Computed values

1. Ba2AuO2Cl [R-3m]: MACE-MPA-0 (machine-learned potential) elastic modulus C$_{44}$ 10.43 GPa, Poisson's ratio (Hill) 0.351, longitudinal wave speed c$_L$ in a polycrystal 3.184 km s⁻¹, shear sound speed (polycrystalline) 1.527 km s⁻¹, Debye temperature derived from elastic moduli 169.8 K
2. tetragonal CoCuSn$_4$ [P4/mmm]: MACE-MPA-0 (machine-learned potential) elastic modulus C$_{44}$ 13.63 GPa, Poisson's ratio (Hill) 0.358, longitudinal wave speed c$_L$ in a polycrystal 3.538 km s⁻¹, shear sound speed (polycrystalline) 1.663 km s⁻¹, Debye temperature derived from elastic moduli 200.8 K
3. trigonal LaNi$_2$ScSn$_2$ [P$\bar{3}$m1]: MACE-MPA-0 (machine-learned potential) elastic modulus C$_{44}$ 39.39 GPa, Poisson's ratio (Hill) 0.285, longitudinal wave speed c$_L$ in a polycrystal 4.470 km s⁻¹, shear sound speed (polycrystalline) 2.450 km s⁻¹, Debye temperature derived from elastic moduli 293.6 K
4. tetragonal CoPb$_2$ [I4/mcm]: PET-OMat-S (machine-learned potential) elastic modulus C$_{44}$ 17.54 GPa, ω$_{max}$(Γ) of the simulation cell 126.0 cm⁻¹, Poisson's ratio (Hill) 0.298, longitudinal wave speed c$_L$ in a polycrystal 2.550 km s⁻¹, shear sound speed (polycrystalline) 1.369 km s⁻¹, Debye temperature derived from elastic moduli 162.9 K
5. tetragonal zinc germanium dinitride [I$\bar{4}$2d]: PET-OMat-S (machine-learned potential) elastic modulus C$_{44}$ 135.1 GPa, Poisson's ratio (Hill) 0.250, longitudinal wave speed c$_L$ in a polycrystal 6.957 km s⁻¹, shear sound speed (polycrystalline) 4.016 km s⁻¹, Debye temperature derived from elastic moduli 584.4 K
6. Cd2Mg2SeTe3 [P3m1]: PET-OMat-S (machine-learned potential) elastic modulus C$_{44}$ 11.49 GPa, Poisson's ratio (Hill) 0.336, longitudinal wave speed c$_L$ in a polycrystal 3.443 km s⁻¹, shear sound speed (polycrystalline) 1.711 km s⁻¹, Debye temperature derived from elastic moduli 177.3 K
7. CdGaAsSe [R3m]: MACE-MPA-0 (machine-learned potential) elastic modulus C$_{44}$ 18.52 GPa, Poisson's ratio (Hill) 0.322, longitudinal wave speed c$_L$ in a polycrystal 3.797 km s⁻¹, shear sound speed (polycrystalline) 1.948 km s⁻¹, Debye temperature derived from elastic moduli 217.2 K
8. Cu4MnSe4 [I-42m]: PET-OMat-S (machine-learned potential) elastic modulus C$_{44}$ 25.16 GPa, Poisson's ratio (Hill) 0.343, longitudinal wave speed c$_L$ in a polycrystal 3.942 km s⁻¹, shear sound speed (polycrystalline) 1.928 km s⁻¹, Debye temperature derived from elastic moduli 238.5 K